bixbyite Y2O3, yttrium–oxygen divacancy, charge -2, spin 1/2, on the Y site with 6 O at a mean 2.28 Å, about C1 symmetry, nucleus: Y with 5 O at 2.20 to 2.35 Å, with the most spin / DD-PBE0 on HSE06 geometries (remark: hardly checked against measurements for such a metal; the orbital term is left out, and may be large; the isotropic part lacks core polarization) / ⁸⁹Y Fermi contact coupling a_iso -98.0 MHz / anisotropic ⁸⁹Y hyperfine parameter b (A∥ = a + 2b) -5.41 MHz